First-principles data

DFT (PBE) predicts that ZrSi<sub>5</sub>N<sub>8</sub> (space group #82) has a lowest optical phonon frequency at Γ (imaginary shown as negative) of 75.54 cm⁻¹ and an average electronic part of the relative permittivity of 5.437. GFN1-xTB (tight binding) predicts that InGaP2 (space group P3m1) (+1.5% shear strain between [11-20] and [1-100]) has a lowest optical phonon frequency at Γ (imaginary shown as negative) of 54.05 cm⁻¹. PET-OMat-S (machine-learned potential) predicts that rutile vanadium(IV) oxide (remark: doubtful: it relaxed to a cell whose proportions differ from the given one's by over 8%) has a lowest optical phonon frequency at Γ (imaginary shown as negative) of 172.2 cm⁻¹. DFT (PBEsol) gives cubic perovskite barium metatitanate a lowest optical phonon frequency at Γ (imaginary shown as negative) of -197.5 cm⁻¹. PW91 gives a 2D slab of carbon (+1% uniaxial strain in its plane, at right angles to a shortest lattice vector) a lowest optical phonon frequency at Γ (imaginary shown as negative) of 814.9 cm⁻¹. DFT (PBE) gives YLiOSe (space group P3m1) (on the lattice of YLiOTe) a lowest optical phonon frequency at Γ (imaginary shown as negative) of 55.84 cm⁻¹. PET-OMat-S (machine-learned potential) predicts that HfTi3Si3Ge (space group Pm) has a lowest optical phonon frequency at Γ (imaginary shown as negative) of 121.4 cm⁻¹. DFT (PBEsol) gives Na<sub>2</sub>SnPbI<sub>6</sub> (space group #123) (at 6 GPa) a lowest optical phonon frequency at Γ (imaginary shown as negative) of -82.95 cm⁻¹. PET-OMAD-S (machine-learned potential) gives YInAl2N4 (space group C2/m) a lowest optical phonon frequency at Γ (imaginary shown as negative) of 144.9 cm⁻¹. DFT (PBE) gives antifluorite disodium telluride (+1.6% uniaxial strain along [111]) a lowest optical phonon frequency at Γ (imaginary shown as negative) of 122.9 cm⁻¹ and an average electronic part of the relative permittivity of 4.330. rev-vdW-DF2 predicts that hexagonal boron nitride (+1% biaxial strain in the (0001) plane) has a lowest optical phonon frequency at Γ (imaginary shown as negative) of 38.00 cm⁻¹. MACE-MPA-0+D3(BJ) (machine-learned potential) gives InGaSeTe (space group #164) (+2% biaxial strain in the (0001) plane, other dimensions held) a lowest optical phonon frequency at Γ (imaginary shown as negative) of 16.06 cm⁻¹. DFT (r2SCAN) predicts that ordered Si<sub>0.5</sub>Ge<sub>0.5</sub> (space group #25) (-1.5% biaxial strain in the (001) plane) has a lowest optical phonon frequency at Γ (imaginary shown as negative) of 75.32 cm⁻¹. PET-MAD-S 1.6 (machine-learned potential) gives a 2D slab of moly disulfide a lowest optical phonon frequency at Γ (imaginary shown as negative) of 255.6 cm⁻¹. DFT (PBE) predicts that ordered Ge<sub>0.5</sub>Si<sub>0.5</sub>O<sub>2</sub> (space group #65) (-2% uniaxial strain along [100]) has a lowest optical phonon frequency at Γ (imaginary shown as negative) of 178.9 cm⁻¹ and an average electronic part of the relative permittivity of 3.923. DFT (PBE) predicts that ordered NbAs<sub>0.5</sub>P<sub>0.5</sub> (space group #44) (+2% biaxial strain in the (001) plane) has a lowest optical phonon frequency at Γ (imaginary shown as negative) of 149.5 cm⁻¹. MACE-MPA-0+D3(BJ) (machine-learned potential) gives Ba<sub>2</sub>BiTaO<sub>6</sub> (space group #38) (started as Amm2) a lowest optical phonon frequency at Γ (imaginary shown as negative) of 26.56 cm⁻¹. r²SCAN+rVV10 gives orthorhombic palladium disulfide a lowest optical phonon frequency at Γ (imaginary shown as negative) of 25.53 cm⁻¹. SevenNet-l3i5 (machine-learned potential) gives CsAlSiO<sub>4</sub> (space group #173) a lowest optical phonon frequency at Γ (imaginary shown as negative) of 63.82 cm⁻¹. DFT (r2SCAN) predicts that ScSn<sub>2</sub>NbO<sub>6</sub> (space group #123) has a lowest optical phonon frequency at Γ (imaginary shown as negative) of -242.8 cm⁻¹. MACE-MPA-0 (machine-learned potential) gives Li2InGaO4 (space group P2/m) a lowest optical phonon frequency at Γ (imaginary shown as negative) of 28.87 cm⁻¹. DFT (PBE) predicts that C<sub>2</sub>Si (space group #156) (-2.4% biaxial strain in the (0001) plane) has a lowest optical phonon frequency at Γ (imaginary shown as negative) of 226.1 cm⁻¹, an average electronic part of the relative permittivity of 7.009, a long-wavelength refractive index n<sub>∞</sub> averaged over polarisation directions of 2.647 and an optical birefringence (extraordinary minus ordinary) of 0.011. PET-OMat-S (machine-learned potential) predicts that Hf<sub>2</sub>ZrTiSi<sub>4</sub> (space group #25) has a lowest optical phonon frequency at Γ (imaginary shown as negative) of -89.42 cm⁻¹. GFN1-xTB (tight binding) gives 4H-carborundum (at 10 GPa) a lowest optical phonon frequency at Γ (imaginary shown as negative) of 167.5 cm⁻¹.